Computed values

We ran DFT-HSE06 on Fe6Ta4O19 (P-31m) and found that its E_f is -2.19 eV/atom.

When Cs3MoF8 (I-42m) is calculated with r2SCAN+U+rVV10, the E_f is -2.95 eV/atom.

When Pt3P4 (P1) is calculated with r2SCAN+rVV10, the E_f is -0.63 eV/atom.

When MgCuZn3 (Cm) is calculated with DFT-r2SCAN, the E_f is -0.13 eV/atom.

When KNiO2 (C2/m) is calculated with DFT-r2SCAN, the E_f is -1.34 eV/atom.

When Co2FeRuS5 (C2/m) is calculated with r2SCAN+rVV10, the E_f is -0.45 eV/atom.

When Sc7HfO4N4 (R-3m) is calculated with DFT-r2SCAN, the E_f is -2.71 eV/atom.

When NaFe4Sb12 (Cm) is calculated with DFT-r2SCAN, the E_f is 0.11 eV/atom.